{"formula": "reaction of [Ti(OH)4(H2O)2] with C9H7NO in water to give [Ti(C9H6NO)(OH)3(H2O)] and 2 H2O", "case": "ligand, in any protonation state: 8-hydroxyquinolinate", "xc": "ωB97M-V/SMD//B3LYP-D4 with 12 explicit outer waters", "remark": "not checked against measurements, and ωB97M-V/SMD's mean absolute error on binding constants is 1.8 log units", "base-10 logarithm of the equilibrium constant at 25 °C": 13.0, "standard free energy of reaction (ΔG°_r, 25 °C) [kJ/mol]": -74.0}
{"formula": "ligand-exchange equilibrium [Sn(OH)4(H2O)2] + H2O2 ⇌ [Sn(HO2)(OH)3(H2O)2] + H2O in water", "case": "ligand, in any protonation state: peroxide", "xc": "ωB97M-V/C-PCM//B3LYP-D4 with no outer waters", "remark": "not checked against measurements, and ωB97M-V/SMD's mean absolute error on binding constants is 8.1 log units", "base-10 logarithm of the equilibrium constant at 25 °C": -1.1}
{"formula": "ligand-exchange equilibrium [HfF3(OH)(H2O)2] + HF ⇌ [HfF4(H2O)2] + H2O in water", "xc": "r²SCAN-D4/SMD//B3LYP-D4 with 12 explicit outer waters", "remark": "not checked against measurements, and ωB97M-V/SMD's mean absolute error on binding constants is 1.8 log units", "base-10 logarithm of the equilibrium constant at 25 °C": 3.7}
{"formula": "formation of [MoO3(C2O4)(H2O)]²⁻ from [MoO4]²⁻ and C2H2O4 in aqueous solution", "case": "ligand, in any protonation state: oxalate", "xc": "PBE0-D3(BJ)/SMD//B3LYP-D4 with 12 explicit outer waters", "remark": "not checked against measurements, and ωB97M-V/SMD's mean absolute error on binding constants is 1.8 log units", "base-10 logarithm of the equilibrium constant at 25 °C": 5.6}